La1 N2 Th1 (space group R-3m, #166), (10-14) face
functional: DFT-PBE
work function Φ: 1.73 eV